formula  symmetry  method  work function [eV]
Tm5Pb3Ge (11-20) surface  P6_3/mcm  PBEsol  3.77